DFT results

When Na₄H₂O₂BrCl [Pm] is calculated with HSE06 (remark: doubtful: it includes the strain energy of another functional's geometry), the mixing energy relative to Na₂HOCl and Na₂HOBr in the P21/m structure is 2.922 meV atom⁻¹.